Simulation summary

Formula  Symmetry  System  Method  Remark  Result
ordered MgSe0.5S0.5  P4/mmm, No. 123  bands: hse06, direction: fastest, kelvin: 600, field: 100, length: 50  ensemble Monte Carlo (on r2SCAN's valleys corrected by HSE06)  still rising where the simulation ends  electron vd,max (600 K) 1.05 10⁷ cm/s
CoPt2RhO5  Imm2  -  r2SCAN+U  -  modulus of elasticity in shear 53 GPa; Young's modulus 147 GPa
Po1 Te1  P3_221, No. 154  -  r2SCAN+rVV10  -  ρ 7.81 g/cm^3; decomposition energy (negative if stable) -13 meV atom⁻¹; cohesive energy Ec 2.50 eV per atom
Bi1 Cs3 Te3  C2/c, No. 15  -  r2SCAN+rVV10  -  bulk modulus B0 13 GPa
Li2 S3 Si1  Cmc2_1, No. 36  -  HSE06  -  theoretical Eg 4.14 eV
As1 S3 Tl3  R3m, No. 160  -  HSE06  -  theoretical direct gap Eg^dir 1.50 eV
Nb4 O1 Ti2  C2/m, No. 12  -  r²SCAN  -  ΔEf -0.79 eV per atom
Al2 As1 S4  P4/nnc, No. 126  -  r²SCAN  -  modulus of elasticity in shear 22 GPa; Young's modulus 52 GPa
Se8S  C2  -  HSE06  -  theoretical direct gap Eg^dir 2.22 eV
Ge1 Hg1 Li2 Te4  I-42m, No. 121  -  r²SCAN  -  modulus of elasticity in shear 12 GPa; Young's modulus 31 GPa
Bi1 Ca2 Mn1 Se4  P4/mmm, No. 123  wavelength: 633, thickness: 10  r2SCAN+rVV10  -  plasma energy (minimum over polarisation directions) 4.79 eV; ωp,mid/ωp,max (principal values) 0.98; optical transmission window width above the lowest-energy plasmon 0.51 eV; reflectance (633 nm) 4 %; plasmonic figure of merit −ε′/ε″ at 633 nm 0.00; lightness L* 45
Al4 Cu1  Cmmm, No. 65  -  r2SCAN, from the optical spectrum  -  ħω_p (Drude) 8.46 eV
Bi3 In3 Ni7 Pb1 Th1 Zr6  R3, No. 146  temperature: 900, bands: hse06  Boltzmann transport with scattering in proportion to the density of states (r2SCAN's bands fitted to HSE06's, with spin-orbit coupling)  -  Seebeck coefficient α (no doping, 900 K, 1/τ ∝ DOS) -260 μV/K
ordered Mg0.5Zn0.5Br2  P2_1/c, No. 14  -  r²SCAN  -  ρ 3.96 g/cm^3; decomposition energy (negative if stable) 38 meV atom⁻¹; cohesive energy Ec 2.76 eV per atom
Sr2PtCuSb2  P-6m2  -  r2SCAN+rVV10  -  bulk modulus B0 64 GPa
Br4 Mn3 Pb2 Se3  C2/m, No. 12  -  r2SCAN+U+rVV10  -  largest atom-resolved magnetic moment 4.50 μ_B; Js 0.00 T; energy change from FM to the most stable non-FM ordering -20 meV per magnetic atom
Li2 S2 Sc1 Se2 Y1  R-3m, No. 166  -  r2SCAN with the gap of HSE06, with independent particles  -  extinction coefficient k of the film at 193 nm 1.23; film refractive index at 193 nm 2.27
Al1 Ba2 Bi1 Se2 Te3  Pnma, No. 62  -  r²SCAN  -  magnetization M 0.00 Bohr magnetons per atom
NiSi3P4  I-42m  -  DD-RSH-CAM  -  theoretical Eg 0.74 eV
Br1 Cu1 Te1  P4_122, No. 91  -  optB86b-vdW  -  ρ 5.57 g/cm^3; decomposition energy (negative if stable) 14 meV atom⁻¹
B1 O3 Rh1  P6_3/m, No. 176  -  HSE06  -  theoretical Eg 2.93 eV
Ca1 Hf2 O5  P2_1/c, No. 14  non-spin-polarized  HSE06  -  atomic volume 11.3 Å^3/atom
Al4 B4 Be3 Mg1  P-43m, No. 215  non-spin-polarized  r²SCAN  -  ΔEf 0.02 eV per atom
monoclinic AlNbO4  -  gap: HSE06, wavelength: 193, period: 100, width: 30, height: 150  an index that was given by hand  with an index that was given by hand  WGP extinction ratio at 193 nm 62.4 dB; WGP transmission T (λ = 193 nm) 28 %; film refractive index at 193 nm 2.22; extinction coefficient k of the film at 193 nm 1.17
ordered Nb3Sn0.25Ge0.75(311) surface  Fm-3, No. 202  -  r²SCAN  -  surface formation energy 2.04 J m⁻²
In4 N6 Sn1 Zn1  P2_1, No. 4  -  HSE06  -  theoretical direct gap Eg^dir 0.91 eV
K1 O3 V1  C2/c, No. 15  -  r2SCAN+rVV10  -  modulus of elasticity in shear 10 GPa; Young's modulus 27 GPa
Au2 Na1 Tl1(21-30) surface  P6_3/mmc, No. 194  -  r²SCAN  -  work function φ 3.59 eV
O3 Si1 V1  R-3, No. 148  temperature: 300  r2SCAN+U  -  relative weight of four-phonon processes in the scattering of heat-conducting phonons at room temperature (r2SCAN+U Boltzmann transport) 1.5 %; mean free path at which the normalized cumulative κph reaches 0.5 at room temperature in r²SCAN+U BTE calculations 78.3 nm
Si1 Ta1  Pnma, No. 62  -  r²SCAN  -  slope of wavenumber versus pressure for the highest mode at the Brillouin zone centre 4.07 cm⁻¹ per GPa; mode Grüneisen parameter of the highest-frequency zone-center phonon 1.89; dω/dP of the highest Raman-active mode 4.07 cm⁻¹ per GPa; lowest Grüneisen coefficient of Brillouin-zone-centre vibrations with frequencies exceeding 50 cm⁻¹ 1.30; bulk modulus from hydrostatic compression 210 GPa; maximum phonon frequency ω_max at the Gamma point (no NAC) 452 cm^-1
Ge1 Na1 Nb1 O5(001) surface  P2_1/c, No. 14  -  r2SCAN+rVV10  -  surface formation energy 1.24 J m⁻²
cubic perovskite SrGeO3  -  -  r²SCAN  -  modulus of elasticity in shear 136 GPa; Young's modulus 331 GPa